Simulation summary

Calculations on AgCu2AsTe4 (I-42m) ((001)-plane biaxial strain: +1.6%) with r2SCAN meta-GGA (remark: without LO-TO splitting) yield a highest Γ-point phonon frequency of 195 cm^-1.